Computed values

Compound	Symmetry	Case	Functional	Remark	Result
wurtzite GaN	P63mc	interstitial Na	r2SCAN	-	binding energy of a single interstitial Na atom -4.76 eV; voltage for inserting one sodium atom -4.76 V; relaxation volume of one Na interstitial 16.1 Å3; change in total magnetic moment of the cell on adding one Na atom 0.00 μ_B
Cu3GaIn2Se6	C2	-	HSEsol	-	net magnetization 0.0 Bohr magnetons per atom
zinc-blende CdSe	F-43m	-	HSE06	-	net magnetization 0.0 Bohr magnetons per atom
Al6Lu17MnO36(1 0 1) surface	P1	-	r2SCAN	may be polar	surface energy γ 1.8 J/m^2
Sc3Si2	P4/mbm	-	r2SCAN	-	ΔEf -0.8 eV/atom
AlSiTe	R-3m	-	r2SCAN	-	formation energy of the most stable exchange antisite pair 1.23 eV
TlCdI3	Pnma	(001) surface	r2SCAN	-	electron affinity (semilocal DFT) 3.54 eV; semilocal ionisation potential IP = E_vac − EV 6.13 eV
O4PTlZn(1 0 1) surface	P21	-	r2SCAN	-	VBM depth below vacuum 6.2 eV
AlMo2	P-3m1	-	r2SCAN	-	atomic volume 15 A^3/atom
Fe2P-type GePd2(0001) surface	-	sites: 2	the study of adsorption in the RPA (on RPBE's orbitals and structures)	-	RPA energy of atop CO relative to its most stable non-atop site -0.19 eV
CdNY3	Imma	-	r2SCAN	-	ΔEf -1.0 eV/atom
Fe2Pt5	C2/c	-	r2SCAN	-	largest local moment 3.44 μ_B; spontaneous magnetization 0.96 T; absolute value of the spin polarization at EF 57 %; FM stabilisation energy against the most favourable competing order 52 meV per magnetic atom